α-cristobalite silica, neutral Si vacancy (VSi), 24-atom supercell by HSE06@PBE -> computed widest band gap in the vicinity of the Fermi level 3.813 eV, computed energy separation between the highest filled and lowest empty states 1.766 eV, total spin magnetic moment of the cell 4 μB, maximum spin magnetic moment on a single atom 0.561 μB; vs measured: undoped SiO2 (phase not stated): band gap = 9.0 eV (indirect)
Ge (germanium) (Cmcm), (001) surface plane, H-terminated 19.8 Å slab by PBEsol -> nucleus-to-nucleus film thickness excluding hydrogen atoms 17.31 angstrom, minimum pair distance r_min (H atoms omitted) 2.442 angstrom
PdLi (P-6m2), neutral Pd vacancy (VPd), in the lithium-rich limit, using a cell of 36 atoms by PBEsol -> ΔEf 1.11 eV
BiSrBa (Imm2) by PET-MAD-S 1.6 (machine-learned potential) (remark: without LO-TO splitting) -> ω_max(Γ) 113 cm-1
PtGe2 (Pnnm), (010) surface, 12.4 Å film by PBEsol -> work function φ 4.63 eV
AlGa5P6 (Cm) by SevenNet-l3i5 (machine-learned potential) -> mean atomic volume 20.9 Å3/atom
CdS (I-4m2), Mn substituting for Cd, under +2% of biaxial strain in the (001) plane, 6.25% Mn by PBE -> computed widest band gap in the vicinity of the Fermi level 0.620 eV, computed energy separation between the highest filled and lowest empty states 0.620 eV; vs measured: undoped CdS (P63mc): band gap = 2.42 eV (bulk)
Ge3C(11-20) slab (P3m1), t_film = 3.6 Å by LDA (remark: doubtful: it includes the strain energy of another functional's geometry) -> E_surf 0.47 J/m^2